Crystal  Symmetry  Theory  Result
ordered CaSe0.5S0.5  P4/mmm  r²SCAN  rms atomic displacement of calcium per Cartesian direction at 298 K 0.094 Å; rms atomic displacement of selenium per Cartesian direction at 298 K 0.085 Å; rms atomic displacement of sulfur per Cartesian direction at 298 K 0.092 Å
Bi4Ta2O11  P-1  r²SCAN  rms atomic displacement of bismuth per Cartesian direction at 298 K 0.088 Å; rms atomic displacement of tantalum per Cartesian direction at 298 K 0.069 Å; rms atomic displacement of oxygen per Cartesian direction at 298 K 0.101 Å
LaGaOS2  Pca2_1  r²SCAN  rms atomic displacement of lanthanum per Cartesian direction at 298 K 0.077 Å; rms atomic displacement of gallium per Cartesian direction at 298 K 0.093 Å; rms atomic displacement of oxygen per Cartesian direction at 298 K 0.085 Å; rms atomic displacement of sulfur per Cartesian direction at 298 K 0.096 Å
Zn2SnSiAs4  I-4  r²SCAN  rms atomic displacement of zinc per Cartesian direction at 298 K 0.107 Å; rms atomic displacement of tin per Cartesian direction at 298 K 0.091 Å; rms atomic displacement of silicon per Cartesian direction at 298 K 0.087 Å; rms atomic displacement of arsenic per Cartesian direction at 298 K 0.089 Å
Co3Al2Si3O12 garnet  -  r2SCAN+U  rms atomic displacement of cobalt per Cartesian direction at 298 K 0.096 Å; rms atomic displacement of aluminum per Cartesian direction at 298 K 0.059 Å; rms atomic displacement of silicon per Cartesian direction at 298 K 0.055 Å; rms atomic displacement of oxygen per Cartesian direction at 298 K 0.071 Å
Y2Cu2O2SeS  P4mm  r²SCAN  rms atomic displacement of yttrium per Cartesian direction at 298 K 0.075 Å; rms atomic displacement of copper per Cartesian direction at 298 K 0.141 Å; rms atomic displacement of oxygen per Cartesian direction at 298 K 0.079 Å; rms atomic displacement of selenium per Cartesian direction at 298 K 0.094 Å; rms atomic displacement of sulfur per Cartesian direction at 298 K 0.097 Å
WCl4  P-1  r2SCAN+U+rVV10  rms atomic displacement of tungsten per Cartesian direction at 298 K 0.120 Å; rms atomic displacement of chlorine per Cartesian direction at 298 K 0.147 Å
ordered Ba0.75Sr0.25Te  Cmmm  r2SCAN+rVV10  rms atomic displacement of barium per Cartesian direction at 298 K 0.111 Å; rms atomic displacement of strontium per Cartesian direction at 298 K 0.116 Å; rms atomic displacement of tellurium per Cartesian direction at 298 K 0.112 Å
Tl2PaBr6  P2_1/c  r2SCAN+rVV10  rms atomic displacement of thallium per Cartesian direction at 298 K 0.222 Å; rms atomic displacement of protactinium per Cartesian direction at 298 K 0.162 Å; rms atomic displacement of bromine per Cartesian direction at 298 K 0.199 Å
KMo5O13  P2_1  r2SCAN+U  rms atomic displacement of potassium per Cartesian direction at 298 K 0.147 Å; rms atomic displacement of molybdenum per Cartesian direction at 298 K 0.066 Å; rms atomic displacement of oxygen per Cartesian direction at 298 K 0.085 Å
Nb2FePtSn2  I-42d  r²SCAN  rms atomic displacement of niobium per Cartesian direction at 298 K 0.062 Å; rms atomic displacement of iron per Cartesian direction at 298 K 0.064 Å; rms atomic displacement of platinum per Cartesian direction at 298 K 0.060 Å; rms atomic displacement of tin per Cartesian direction at 298 K 0.065 Å
CuAuSn  I4/mmm  r²SCAN  rms atomic displacement of copper per Cartesian direction at 298 K 0.152 Å; rms atomic displacement of gold per Cartesian direction at 298 K 0.107 Å; rms atomic displacement of tin per Cartesian direction at 298 K 0.105 Å